Ru substituting for Si at the (112)[1-10] symmetric tilt grain boundary in C11b MoSi2, substituting on the most open Si site, one solute atom per 0.82 nm² | r2SCAN (remark: not checked against measurements) | segregation energy from substitutional solution in the MoSi₂ bulk (negative when the solute is bound): -1.06 eV